Relaxed structures from a DFT study of SiH3SiH2SiH2 adsorbed on Si-terminated MnP-type RhSi(011) (axes b < a < c) precovered with 10.1 F per nm²

They can include metastable forms and reference structures, such as a clean host or a free molecule. Learned potentials proposed many of the starting structures, and made any amorphous part.

A slab (F16H7Rh48Si51), relaxed in rev-vdW-DF2 with the first 48 atoms held:
122
Lattice="13.2151 0 0 -5.5688 11.9845 0 0 0 25" pbc="T T F"
Si 12.645 1.027 6
Si 5.431 1.414 6
Si 7.949 4.023 6
Si 0.735 4.41 6
Si 3.253 7.019 6
Si 9.255 7.406 6
Si -1.443 10.016 6
Si 4.559 10.403 6
Rh 10.353 0.718 6.726
Rh 1.421 2.201 6.726
Rh 5.657 3.714 6.726
Rh 9.94 5.197 6.726
Rh 0.961 6.71 6.726
Rh 5.244 8.194 6.726
Rh -3.735 9.707 6.726
Rh 0.548 11.19 6.726
Rh 3.475 0.243 6.992
Rh 7.711 1.756 6.992
Rh -1.221 3.239 6.992
Rh 3.015 4.752 6.992
Rh 7.298 6.235 6.992
Rh -1.681 7.748 6.992
Rh 2.602 9.231 6.992
Rh 6.838 10.744 6.992
Si 3.701 2.543 7.718
Si 9.702 2.93 7.718
Si -0.995 5.539 7.718
Si 5.006 5.926 7.718
Si 7.524 8.535 7.718
Si 0.31 8.922 7.718
Si 2.828 11.531 7.718
Si -4.386 11.918 7.718
Si 0.161 2.173 8.795
Si 6.162 2.559 8.795
Si 8.68 5.169 8.795
Si 1.466 5.556 8.795
Si 3.984 8.165 8.795
Si -3.23 8.552 8.795
Si -0.712 11.161 8.795
Si 5.289 11.548 8.795
Rh 6.848 0.35 9.521
Rh 11.084 1.863 9.521
Rh 2.152 3.346 9.521
Rh 6.388 4.859 9.521
Rh -2.544 6.343 9.521
Rh 1.692 7.856 9.521
Rh 5.975 9.339 9.521
Rh -3.004 10.852 9.521
Rh 4.209 1.384 9.727
Rh -0.486 4.36 9.737
Rh 8.039 7.371 9.721
Rh -0.96 8.901 9.744
Rh 8.445 2.922 9.812
Rh 3.751 5.917 9.811
Rh 3.344 10.372 9.777
Rh 7.585 11.933 9.788
Si 9.14 0.711 10.539
Si 1.945 1.103 10.516
Si 4.435 3.701 10.54
Si 10.47 4.093 10.478
Si -0.263 6.687 10.466
Si 5.75 7.068 10.466
Si 8.261 9.692 10.502
Si 1.042 10.102 10.489
Si 4.779 9.388 11.534
Si 5.475 0.515 11.574
Si 0.815 3.371 11.625
Si 6.948 3.673 11.614
Si 9.375 6.37 11.593
Si -2.404 9.755 11.617
Si 11.65 0.712 11.669
Si 2.26 6.621 11.688
Rh 3.199 0.019 12.21
Rh 11.736 3.027 12.15
Rh 2.813 4.364 12.203
Rh 7.034 6.123 12.194
Rh -1.784 7.485 12.214
Rh 2.298 8.951 12.249
Rh 6.789 10.399 12.215
Rh 7.621 1.379 12.313
Rh 9.124 4.163 12.345
Rh 0.673 1.163 12.43
Rh 0.27 5.665 12.431
Rh 8.873 8.605 12.462
Rh -0.192 10.206 12.46
Rh 4.169 11.52 12.501
Rh 5.039 2.793 12.561
Rh 4.552 7.335 12.584
Si 0.343 7.921 13.256
Si 6.703 8.201 13.38
Si 5.778 4.791 13.745
Si -3.74 10.65 13.702
H 2.09 9.354 13.8
Si 0.881 11.898 13.858
Si 9.289 1.33 13.96
F 10.53 2.434 14.127
Si 3.846 9.084 14.081
H 4.438 10.601 14.07
Si -2.199 6.351 14.238
F 9.756 5.266 14.309
F 1.379 2.28 14.435
Si 2.444 3.558 14.363
F -4.988 11.379 14.494
F 4.649 5.602 14.623
F -1.029 5.322 14.713
F 5.383 0.699 14.783
F 6.726 4.243 14.932
F 0.481 7.889 14.871
F 6.722 8.325 14.999
F -2.849 10.171 14.957
F 1.725 11.131 15.016
F 3.68 2.922 15.181
F 1.788 4.605 15.384
F 9.009 1.128 15.521
F -2.498 7.254 15.515
Si 3.858 8.708 16.439
H 4.654 7.46 16.616
H 4.656 9.885 16.901
H 0.831 9.59 17.154
H 1.246 7.163 17.37
Si 1.791 8.533 17.561
H 2.187 8.726 18.99

A slab (F16H7Rh48Si51), relaxed in rev-vdW-DF2 with the first 48 atoms held:
122
Lattice="13.2151 0 0 -5.5688 11.9845 0 0 0 25" pbc="T T F"
Si 12.645 1.027 6
Si 5.431 1.414 6
Si 7.949 4.023 6
Si 0.735 4.41 6
Si 3.253 7.019 6
Si 9.255 7.406 6
Si -1.443 10.016 6
Si 4.559 10.403 6
Rh 10.353 0.718 6.726
Rh 1.421 2.201 6.726
Rh 5.657 3.714 6.726
Rh 9.94 5.197 6.726
Rh 0.961 6.71 6.726
Rh 5.244 8.194 6.726
Rh -3.735 9.707 6.726
Rh 0.548 11.19 6.726
Rh 3.475 0.243 6.992
Rh 7.711 1.756 6.992
Rh -1.221 3.239 6.992
Rh 3.015 4.752 6.992
Rh 7.298 6.235 6.992
Rh -1.681 7.748 6.992
Rh 2.602 9.231 6.992
Rh 6.838 10.744 6.992
Si 3.701 2.543 7.718
Si 9.702 2.93 7.718
Si -0.995 5.539 7.718
Si 5.006 5.926 7.718
Si 7.524 8.535 7.718
Si 0.31 8.922 7.718
Si 2.828 11.531 7.718
Si -4.386 11.918 7.718
Si 0.161 2.173 8.795
Si 6.162 2.559 8.795
Si 8.68 5.169 8.795
Si 1.466 5.556 8.795
Si 3.984 8.165 8.795
Si -3.23 8.552 8.795
Si -0.712 11.161 8.795
Si 5.289 11.548 8.795
Rh 6.848 0.35 9.521
Rh 11.084 1.863 9.521
Rh 2.152 3.346 9.521
Rh 6.388 4.859 9.521
Rh -2.544 6.343 9.521
Rh 1.692 7.856 9.521
Rh 5.975 9.339 9.521
Rh -3.004 10.852 9.521
Rh 4.238 1.389 9.743
Rh 8.46 2.93 9.749
Rh -0.483 4.384 9.747
Rh 3.723 5.892 9.746
Rh 8.05 7.386 9.714
Rh 3.363 10.386 9.728
Rh -0.961 8.884 9.753
Rh 7.578 11.919 9.847
Si 9.162 0.677 10.527
Si 1.971 1.113 10.477
Si 4.425 3.706 10.533
Si 10.454 4.107 10.506
Si 5.734 7.084 10.458
Si 1.059 10.074 10.477
Si -0.235 6.691 10.577
Si 8.23 9.701 10.557
Si 11.675 0.772 11.638
Si 0.835 3.499 11.644
Si 6.921 3.729 11.578
Si 9.428 6.414 11.637
Si 2.288 6.762 11.636
Si 4.73 9.384 11.64
Si -2.373 9.71 11.612
Si 5.535 0.469 11.743
Rh 7.655 1.499 12.145
Rh 7.109 6.125 12.146
Rh 11.778 3.076 12.152
Rh 2.849 4.458 12.2
Rh -1.826 7.451 12.227
Rh 2.429 9.165 12.212
Rh -2.355 11.966 12.166
Rh 0.709 1.217 12.37
Rh 9.097 4.076 12.408
Rh 4.576 7.173 12.434
Rh -0.113 10.183 12.432
Rh 6.623 10.429 12.429
Rh 8.829 8.663 12.511
Rh 5.038 2.833 12.563
Rh 0.381 5.893 12.645
Rh 4.147 11.734 12.732
Si 1.828 11.299 13.341
Si 6.611 8.141 13.393
Si 9.459 1.975 13.717
Si 5.843 4.833 13.729
Si -3.589 10.618 13.735
Si 1.155 7.896 13.787
F 11.039 2.362 14.197
F 1.529 2.167 14.283
Si 2.6 3.453 14.289
F 9.967 5.144 14.32
Si -2.118 6.371 14.292
H 4.106 11.544 14.44
Si 5.429 10.516 14.537
F -4.72 11.503 14.527
F 4.711 5.559 14.656
F -0.002 8.59 14.701
F -0.845 5.5 14.846
H 4.632 9.273 14.821
F 3.871 2.658 14.931
F 6.839 4.278 14.87
F 2.155 7.364 14.935
F 1.56 11.429 14.925
F 6.782 7.955 14.996
F -2.703 10.106 14.973
F 8.826 2.005 15.19
F 2.023 4.327 15.49
F -2.588 7.238 15.54
H -0.108 2.103 16.173
Si 6.278 11.165 16.65
H 7.499 10.332 16.859
Si 12.191 1.45 17.144
H 10.876 2.15 17.17
H 5.193 10.634 17.538
H -0.415 1.481 18.507

A slab (F16H7Rh48Si51), relaxed in rev-vdW-DF2 with the first 48 atoms held:
122
Lattice="13.2151 0 0 -5.5688 11.9845 0 0 0 25" pbc="T T F"
Si 12.645 1.027 6
Si 5.431 1.414 6
Si 7.949 4.023 6
Si 0.735 4.41 6
Si 3.253 7.019 6
Si 9.255 7.406 6
Si -1.443 10.016 6
Si 4.559 10.403 6
Rh 10.353 0.718 6.726
Rh 1.421 2.201 6.726
Rh 5.657 3.714 6.726
Rh 9.94 5.197 6.726
Rh 0.961 6.71 6.726
Rh 5.244 8.194 6.726
Rh -3.735 9.707 6.726
Rh 0.548 11.19 6.726
Rh 3.475 0.243 6.992
Rh 7.711 1.756 6.992
Rh -1.221 3.239 6.992
Rh 3.015 4.752 6.992
Rh 7.298 6.235 6.992
Rh -1.681 7.748 6.992
Rh 2.602 9.231 6.992
Rh 6.838 10.744 6.992
Si 3.701 2.543 7.718
Si 9.702 2.93 7.718
Si -0.995 5.539 7.718
Si 5.006 5.926 7.718
Si 7.524 8.535 7.718
Si 0.31 8.922 7.718
Si 2.828 11.531 7.718
Si -4.386 11.918 7.718
Si 0.161 2.173 8.795
Si 6.162 2.559 8.795
Si 8.68 5.169 8.795
Si 1.466 5.556 8.795
Si 3.984 8.165 8.795
Si -3.23 8.552 8.795
Si -0.712 11.161 8.795
Si 5.289 11.548 8.795
Rh 6.848 0.35 9.521
Rh 11.084 1.863 9.521
Rh 2.152 3.346 9.521
Rh 6.388 4.859 9.521
Rh -2.544 6.343 9.521
Rh 1.692 7.856 9.521
Rh 5.975 9.339 9.521
Rh -3.004 10.852 9.521
Rh 4.203 1.381 9.706
Rh 8.038 7.368 9.716
Rh 8.444 2.918 9.804
Rh -0.465 4.398 9.769
Rh 3.753 5.908 9.806
Rh -0.968 8.909 9.757
Rh 3.342 10.363 9.792
Rh 7.573 11.92 9.75
Si 8.265 9.685 10.447
Si 9.134 0.705 10.538
Si 1.916 1.107 10.508
Si 4.441 3.689 10.546
Si 10.472 4.091 10.472
Si -0.262 6.727 10.498
Si 5.747 7.063 10.468
Si 1.053 10.098 10.479
Si 4.741 9.364 11.541
Si 5.498 0.561 11.565
Si 0.82 3.373 11.642
Si 6.942 3.686 11.608
Si 9.395 6.341 11.592
Si 11.599 0.687 11.652
Si 2.263 6.584 11.652
Si -2.41 9.769 11.689
Rh 11.732 2.982 12.134
Rh 3.216 0.08 12.169
Rh 2.836 4.34 12.211
Rh 7.038 6.136 12.19
Rh 6.86 10.434 12.191
Rh 7.651 1.404 12.314
Rh 9.124 4.138 12.335
Rh -1.73 7.462 12.277
Rh 2.18 8.858 12.314
Rh 0.585 1.071 12.433
Rh 0.303 5.591 12.391
Rh 8.862 8.544 12.394
Rh -0.175 10.297 12.406
Rh 4.159 11.485 12.504
Rh 5.053 2.797 12.582
Rh 4.525 7.318 12.58
Si 6.679 8.239 13.333
Si -4.21 10.867 13.29
Si 0.112 8.127 13.649
Si 5.795 4.805 13.745
Si 0.945 11.909 13.84
H 1.98 9.103 13.902
Si 9.307 1.327 13.963
F 10.572 2.397 14.14
Si 3.788 9.059 14.068
H 4.34 10.589 14.078
Si -2.161 6.173 14.209
Si 2.461 3.461 14.348
F 9.673 5.261 14.326
F 1.373 2.198 14.404
F -1.109 4.945 14.469
F 4.646 5.59 14.618
F 0.818 6.977 14.585
F 5.441 0.657 14.797
F 6.743 4.266 14.935
F -0.371 9.093 14.877
F -4.017 10.8 14.888
F 6.704 8.36 14.952
F 1.807 11.116 14.963
F 3.716 2.771 15.097
F 1.85 4.455 15.441
F 9.014 1.137 15.523
F -2.213 6.959 15.595
Si 3.853 8.683 16.423
H 4.516 7.358 16.585
H 4.775 9.771 16.87
H 0.954 7.593 17.201
H 1.103 10.047 17.373
Si 1.801 8.753 17.583
H 2.227 8.626 19.01

A slab (F16H7Rh48Si51), relaxed in rev-vdW-DF2 with the first 48 atoms held:
122
Lattice="13.2151 0 0 -5.5688 11.9845 0 0 0 25" pbc="T T F"
Si 12.645 1.027 6
Si 5.431 1.414 6
Si 7.949 4.023 6
Si 0.735 4.41 6
Si 3.253 7.019 6
Si 9.255 7.406 6
Si -1.443 10.016 6
Si 4.559 10.403 6
Rh 10.353 0.718 6.726
Rh 1.421 2.201 6.726
Rh 5.657 3.714 6.726
Rh 9.94 5.197 6.726
Rh 0.961 6.71 6.726
Rh 5.244 8.194 6.726
Rh -3.735 9.707 6.726
Rh 0.548 11.19 6.726
Rh 3.475 0.243 6.992
Rh 7.711 1.756 6.992
Rh -1.221 3.239 6.992
Rh 3.015 4.752 6.992
Rh 7.298 6.235 6.992
Rh -1.681 7.748 6.992
Rh 2.602 9.231 6.992
Rh 6.838 10.744 6.992
Si 3.701 2.543 7.718
Si 9.702 2.93 7.718
Si -0.995 5.539 7.718
Si 5.006 5.926 7.718
Si 7.524 8.535 7.718
Si 0.31 8.922 7.718
Si 2.828 11.531 7.718
Si -4.386 11.918 7.718
Si 0.161 2.173 8.795
Si 6.162 2.559 8.795
Si 8.68 5.169 8.795
Si 1.466 5.556 8.795
Si 3.984 8.165 8.795
Si -3.23 8.552 8.795
Si -0.712 11.161 8.795
Si 5.289 11.548 8.795
Rh 6.848 0.35 9.521
Rh 11.084 1.863 9.521
Rh 2.152 3.346 9.521
Rh 6.388 4.859 9.521
Rh -2.544 6.343 9.521
Rh 1.692 7.856 9.521
Rh 5.975 9.339 9.521
Rh -3.004 10.852 9.521
Rh -0.474 4.369 9.723
Rh 8.081 7.378 9.692
Rh -0.967 8.885 9.711
Rh 3.347 10.355 9.652
Rh 4.247 1.425 9.794
Rh 8.431 2.924 9.787
Rh 3.731 5.929 9.772
Rh 7.565 11.905 9.836
Si 5.829 7.071 10.326
Si 9.102 0.679 10.411
Si 1.063 10.063 10.437
Si 1.954 1.099 10.488
Si 4.403 3.757 10.476
Si 10.453 4.093 10.482
Si -0.254 6.682 10.493
Si 8.226 9.688 10.569
Si 5.514 0.329 11.644
Si 0.831 3.358 11.613
Si 6.858 3.729 11.635
Si 9.446 6.387 11.638
Si -2.438 9.69 11.589
Si 11.679 0.665 11.712
Si 2.263 6.727 11.669
Rh 7.108 6.135 12.082
Rh 11.677 3.003 12.158
Rh -1.732 7.488 12.213
Rh 4.593 7.503 12.236
Rh 2.374 9.081 12.201
Rh 6.401 10.195 12.172
Rh -2.391 11.936 12.159
Rh 7.547 1.466 12.34
Rh 2.921 4.432 12.262
Rh 0.684 1.148 12.397
Rh 4.959 2.519 12.388
Rh 9.041 4.087 12.364
Rh -0.209 10.055 12.39
Rh 4.047 11.651 12.422
Rh 0.35 5.695 12.467
Rh 8.834 8.625 12.522
Si 9.79 1.915 13.243
Si 0.49 7.938 13.332
Si 1.758 11.185 13.294
Si 6.666 8.107 13.385
Si 4.4 9.521 13.391
F -1.381 4.806 13.719
Si -3.715 10.66 13.711
Si 4.205 5.799 13.75
H 5.137 3.057 13.97
Si -2.421 6.262 14.248
F 1.715 1.994 14.325
Si 2.298 3.543 14.336
Si 6.321 1.9 14.38
F 9.592 5.091 14.38
F -5.007 11.392 14.405
F 5.542 5.237 14.482
F 9.691 7.469 14.645
F 10.044 1.889 14.835
H 5.416 0.807 14.873
F 0.715 7.968 14.917
F 1.777 11.147 14.912
F 1.083 4.337 15.015
F 3.361 6.331 15.01
F 6.666 7.967 14.984
F 4.381 9.639 14.992
F -2.844 10.246 14.994
F 3.38 3.404 15.516
F -1.605 6.306 15.617
H 8.039 4.136 15.845
Si 7.215 2.975 16.274
H 8.09 1.9 16.837
H 4.872 4.818 17.435
Si 5.561 3.565 17.841
H 4.594 2.443 18.001
H 6.292 3.779 19.125
